Simulation summary

formula  symmetry  case  method  remark  result
bare Ru(0001)  -  reaction MoO2Br2 → MoOBr2* + O*, 1.01 nm² cell  RPBE//r²SCAN+rVV10  r2SCAN+rVV10 missed its lab check on barriers; a higher saddle may lie on the way; a lower path may exist; a structure isn't fully relaxed; the adsorbed molecule has a nearly broken bond  barrier height measured from the adsorbed state 1.33 eV
m-ZrO₂  -  carbon atom occupying an oxygen lattice site (C_{O}), on the 4e site with 3 Zr + 1 O neighbours at a mean 2.21 Å  DD-RSH-CAM  this charge state isn't settled  nearest-neighbour C–O distance, charge state +6 1.25 Å; displacement of C from the lattice site in charge state +6 2.12 Å; nearest-neighbour C–O distance, charge state +3 1.35 Å; displacement of C from the lattice site in charge state +3 0.99 Å; nearest-neighbour C–O distance, charge state +1 1.40 Å; displacement of C from the lattice site in charge state +1 1.02 Å
Ca-Ge co-doped wurtzite AlN with 4.17% Ca and 4.17% Ge on the cation sites  -  stress-free, one quasi-random Al44Ca2Ge2N48 cell  r2SCAN  -  static k value perpendicular to the c-axis at fixed strain 8.06; static dielectric constant parallel to c at constant strain, ε∥^S 9.50
an isolated pair of neutral Sn and Re atoms  -  lowest electronic state found, head-on collision, by centre-of-mass energy  scalar-relativistic r²SCAN  not checked against measurements; lacks spin-orbit coupling, which matters here  distance of closest approach at 1 eV 1.999 Å; distance of closest approach at 3 eV 1.919 Å; distance of closest approach at 10 eV 1.756 Å; distance of closest approach at 30 eV 1.532 Å; distance of closest approach at 100 eV 1.246 Å
InGaZnO₄  P2/m  gallium–zinc defect pair (Ga_{Zn}–Zn_{Ga}), Ga and Zn ordered in rows, charge +1, spin 1/2, about C1 symmetry, nucleus: O with 1 Zn at 1.97 Å and 3 In at 2.17 to 2.19 Å, 2.92 Å from the atom with the most spin  HSE06  -  atomic p spin population ρp (PAW sphere) 0.028 electrons
anatase TiO2  I41/amd  Sr on Ti's site  HSE06  -  nearest-neighbour Sr–O distance, charge state 0 2.24 Å; displacement of Sr from the lattice site in charge state 0 0.58 Å; nearest-neighbour Sr–O distance, charge state -2 2.22 Å; displacement of Sr from the lattice site in charge state -2 0.01 Å
amorphous In-Ga-O with In:Ga = 3:1  -  Ga atom (neighbours O at 1.80, 1.84 and 1.85 Å; H at 1.62 Å; nearest metal Ga at 3.15 Å; 1.62 Å from the defect) at an O vacancy holding two H (charge 0; as two H on metals; the missing O was bonded to 2 In and 2 Ga; nearest metals Ga at 2.1 Å, In at 2.1 Å, Ga at 2.2 Å, In at 2.5 Å and Ga at 3.3 Å)  HSE06 on r²SCAN geometries  such values missed their lab check; a learned potential made the glass  C_Q(⁷¹Ga) -14.7 MHz; quadrupolar asymmetry 0.36
reaction Mo(N(CH3)2)4* → Mo(N(CH3)2)3* + N(CH3)2* on Mo(111)  -  -  optB88-vdW//rev-vdW-DF2  this method puts whole depositions too far uphill  ΔEr (each adsorbed species calculated separately) -3.07 eV